Calculated properties

* La3CuO5 in P-1: r2SCAN volumetric mass density 6.13 g/cm^3, energy above the convex hull of competing phases 34 meV per atom
* Ga3VO6 in P-1: r2SCAN+U volumetric mass density 5.53 g/cm^3, energy above the convex hull of competing phases 3 meV per atom